DFT results

compound	space group	case	theory	remark	isotropic HFCC of magnesium-25 [MHz]	anisotropic ²⁵Mg hyperfine coupling constant b (A∥ = a + 2b) [MHz]
α-quartz SiO<sub>2</sub>	P3<sub>2</sub>21, trigonal	Mg<sub>Si</sub>–V<sub>O</sub> pair, charge -1, spin 1/2, about C1 symmetry, nucleus: Mg with 3 O at 1.82 to 1.85 Å, part of the defect, 3.22 Å from the atom with the most spin	PBEsol on HSE06 geometries	the isotropic part lacks core polarization	-3.90	-0.76